DFT-PBEsol gives YZrNi4Ga2 [P-6m2, no. 187] (remark: without LO-TO splitting) a top optical phonon of 251 cm-1.
DFT-PBEsol gives In5As2Sb3 [Imm2] (-1.5% biaxial strain in the (001) plane) (remark: without LO-TO splitting) a top optical phonon of 212 cm-1.
r2SCAN+D3(BJ) predicts that ordered BiSbS0.5Se0.5Te2 [Cm, no. 8] (uniaxially strained by -2% along [001]) (remark: without LO-TO splitting) has a top optical phonon of 226 cm-1.
PET-OMat-S (machine-learned potential) predicts that Lu2RhNi3 [R-3m] (remark: without LO-TO splitting) has a top optical phonon of 282 cm-1.
DFT-HSE06 predicts that Ca2CdSeO6 [R-3, no. 148] (remark: without LO-TO splitting) has a top optical phonon of 744 cm-1.
DFT-r2SCAN predicts that W3VCN [Imm2] (+1.5% biaxial strain in the (010) plane) (remark: without LO-TO splitting) has a top optical phonon of 698 cm-1.
SevenNet-l3i5 (machine-learned potential) gives CaPd2AgZn2 [P-3m1, no. 164] (remark: without LO-TO splitting) a top optical phonon of 202 cm-1.
r2SCAN+rVV10 predicts that HfTe2 [P6_3mc, no. 186] (ε_biax = +2% in the (0001) plane) (remark: without LO-TO splitting) has a top optical phonon of 181 cm-1.